Simulation summary

compound; space group; functional; result
tetragonal YTiGe; I4/mmm; DFT-r2SCAN; "relative change in cell parameter a (%) for a relative volume change of 1% 0.35; percent c-axis strain at 1% volumetric strain 0.30"
tetragonal BaAu2S2; I41/amd; r2SCAN+rVV10; "relative change in cell parameter a (%) for a relative volume change of 1% 0.44; percent c-axis strain at 1% volumetric strain 0.12"
hexagonal Rb3Mo2Br9; P63/mmc; r2SCAN+U+rVV10; "relative change in cell parameter a (%) for a relative volume change of 1% 0.29; percent c-axis strain at 1% volumetric strain 0.41"
monoclinic As2Se2S; C2/m; r2SCAN+rVV10; "relative change in cell parameter a (%) for a relative volume change of 1% 0.48; percent change in lattice parameter b per 1% change in volume 0.03; percent c-axis strain at 1% volumetric strain 0.45"